First-principles data

crystal  space group  system  functional  remark  result
InGaZnO4  P2/m  Hf on In's site next to Hf on In's site, Ga and Zn ordered in rows, charge +2, on the In site with 6 O at 2.17 to 2.23 Å, atom: O with 1 Zn at 2.08 Å, 2 Hf at 2.09 to 2.18 Å and 1 In at 2.19 Å, 2.1 Å from the defect  HSE06 ΔSCF on r2SCAN geometries  such values missed their lab check  oxygen 1s core-electron binding energy minus its value at the same site in the defect-free lattice 0.72 eV; O 1s core-level shift with respect to the site-averaged pristine bulk value 0.48 eV
non-crystalline SiO$_{2}$ carrying 4.1 OH per nm² of surface  -  O atom (in C4H11O2Si; bonded to C and Si) of the adsorbed product of the step O-Si(nPr)(OMe)2* + H2O → O-Si(nPr)(OH)(OMe)* + MeOH (earlier: Si(nPr)(OMe)3 binds at O-H and loses OMe as MeOH), surface coverage 0.69 nm⁻²  PBEsol ΔSCF on r2SCAN+rVV10 geometries  not checked against measurements; one small patch, and a learned potential made the glass; the surface is metastable, as it has a lower form; the product may have lower forms  core-level O 1s binding-energy shift (relative to O bonded to C and Si in gaseous Si(nPr)(OMe)3) -0.09 eV
amorphous In-Ga-Zn oxide (In:Ga:Zn = 2:1:3)  -  O atom (neighbours Zn at 1.90 Å (which has 4 O), Zn at 1.92 Å (5 O), In at 2.17 Å (6 O), Zn at 2.50 Å (5 O)), defect-free, quenched sample 1  HSE06 ΔSCF on r2SCAN geometries  not checked against measurements; a learned potential made the glass  O 1s binding energy relative to the average for oxygen in the defect-free film -1.18 eV